At the scalar-relativistic LDA level, the isolated neutral H–Se diatomic system (head-on impact, CM-frame energies, lowest electronic state obtained) (remark: not checked against measurements) shows a minimum internuclear distance at a collision energy of 1000 eV of 0.1685 Å and a minimum internuclear distance at a collision energy of 3000 eV of 0.0873 Å.
At the RPBE on r2SCAN geometries level, Ga on Al's site at the antiphase boundary on (110) in RhAl [Pm-3m] (with a shift of 1/2[1-11], after sliding sideways from the ideal structure) (remark: not checked against measurements) shows an E_seg at the site nearest the fault plane, negative for binding of -0.218 eV.
At the r2SCAN level, P(Zr) in t-ZrO2 shows a minimum P–O interatomic distance in charge state +1 of 1.57 Å, a displacement of P from the lattice site in charge state +1 of 0.00 Å, a minimum P–O interatomic distance in charge state -1 of 1.63 Å and a displacement of P from the lattice site in charge state -1 of 0.66 Å.
According to ωB97M-V/SMD//B3LYP-D4, the aqueous cleavage of the Si-O bond of Si(OH)-O at a bridgehead of the cage Si(OSiH2O)3SiH (a cluster model of SiO2) by H3PO4 (3 further explicit waters, etchant at 1 mol/L, associative path) (remark: this method missed its lab check) has a ΔG‡ at 25 °C (maximum rise in G from the reactants or any prior minimum) of 72.6 kJ/mol, a base-10 logarithm of the per-bond Eyring rate in s⁻¹ at 25 °C and an etchant concentration of 1 mol L⁻¹ of 0.1 and a log10 of the dilute-limit bimolecular TST rate constant per bond in M⁻¹ s⁻¹ at 25 °C of 0.1.
According to r2SCAN, cleavage through a sheet of Sn on Au sites in the (111) plane of Au [Fm-3m] (3.39 Sn per nm² or 1 per 4 primitive cells of the plane, neutral cell, cut between atomic planes 2.38 Å apart) has a tensile stress across the cleavage plane when rigidly opened by 0.25 Å of 8.58 GPa, a tensile stress across the cleavage plane when rigidly opened by 0.45 Å of 9.70 GPa, a tensile stress across the cleavage plane when rigidly opened by 0.65 Å of 9.09 GPa, a tensile stress across the cleavage plane when rigidly opened by 0.9 Å of 7.61 GPa, a tensile stress across the cleavage plane when rigidly opened by 1.4 Å of 4.66 GPa and a tensile stress across the cleavage plane when rigidly opened by 2.2 Å of 1.84 GPa.
At the RPBE//rev-vdW-DF2 level, the reaction Ni(CH3N(CH3)CH2C(CH3)O)(dmap)* → Ni(dmap)* + CH3N(CH3)CH2C(CH3)O* on Al/Ni-terminated NiAl(110) (dmap: 1-dimethylamino-2-propoxide) (remark: close to its periodic image, so may depend on the cell's size; no saddle was found on the path) shows an Ea along the proposed path (from the adsorbed reactant) of 0.24 eV.
According to B3LYP-D4/C-PCM, the second intermediate in the aqueous cleavage of the Si-O bond of Si(CH=CH2)(OH)2-OSiH3 (a cluster model of a low-k film or a silane's monolayer) by HF with H3O⁺ (3 further explicit waters, etchant at 1 mol/L, its parts already together, associative path; at this point: adduct) has a distance between the central Si and the leaving O of 1.936 Å, a d(Si–F) of the new bond of 1.699 Å and an angle between the newly formed bond and the leaving-group bond of 174 degrees.
At the rev-vdW-DF2//r2SCAN+rVV10 level, tricarbonyl(trimethylenemethane)ruthenium adsorbed on a full inhibitor layer of 1-hexyne (bound by BuCCH → C6H9* + ½ H2; 5.6 per nm²), less one molecule per cell, on clean TiN(100) (1.78 nm² periodic slab model) (remark: not checked against measurements) shows a molecular ΔE_ads (negative for binding) of -0.47 eV.
At the r2SCAN+rVV10 level, a parallel bilayer of H-MoTe2 in AbA AbA stacking (sites labeled bottom to top, uppercase for anions and lowercase for cations) (remark: not checked against measurements) shows a ΔE_tot w.r.t. AbA BcB stacking of 82.85 meV per unit cell and an interlayer distance between facing atomic planes of 4.266 Å.
According to HSE06 on r2SCAN geometries, an O atom (bonded to 3 In and 1 Ga; 3.15 Å from the defect) at an O vacancy holding two H (charge 0; as two H on metals; the missing O was bonded to 1 In and 2 Ga; nearest metals Ga at 2.0 Å, Ga at 2.0 Å, In at 2.4 Å, Zn at 2.9 Å and Zn at 3.0 Å) in InGaZnO4 with an amorphous structure (remark: such values missed their lab check; a learned potential made the glass) has a ¹⁷O NMR quadrupolar coupling parameter C_Q of 2.74 MHz.
At the r2SCAN+rVV10 level, Ru(C5H7O2)3 on hydroxylated α-Al2O3(0001) with 15.3 bridging OH per nm² (associative (non-dissociative) adsorption at 0.73 nm⁻²) shows a d_min(H···O) for O-H···O hydrogen bonds donated by the surface of 2.08 Å, a largest Ru-O bond length change upon adsorption of 0.036 Å and a largest C-H bond length change upon adsorption of 0.010 Å.
According to PBE0-D3(BJ), the gas-phase reaction cyclo[CH2CH2CH2CH2CH2] → cyclo[CH2CH2CH2CHCH] + H2 (remark: not checked against measurements) has an enthalpy of reaction at 298 K of 125.6 kJ/mol and an entropy change of the reaction at 298 K and 1 bar of 135 J/(mol K).